alpha-Al2O3, Al-site Y complexed with Al-site Ga, charge +1, spin 1/2, about C1 symmetry, nucleus: O with 3 Al at 1.87 to 2.00 Å, with the most spin / r2SCAN on HSE06 geometries / e²qQ/h for ¹⁷O: -9.49 MHz / Voronoi atomic spin population ρ: 0.585 electrons